r2SCAN gives an O atom (bonded to 1 In, 1 Ga and 2 Zn; 3.48 Å from the defect) at interstitial H (charge -1; as a hydroxyl; nearest metals Ga at 2.3 Å, Ga at 2.6 Å, In at 2.9 Å, Ga at 2.9 Å and Zn at 3.0 Å) in amorphous InGaZnO4 generated with a cooling rate of 270 K/ps (remark: such values missed their lab check; a learned potential made the glass; metals trap two of the electrons, and in HSE06 such forms are almost never as stable as charge +1; includes a lasting rearrangement of the glass) an oxygen-17 quadrupolar coupling C_Q of 2.44 MHz and an asymmetry parameter η of the electric field gradient tensor of 0.79.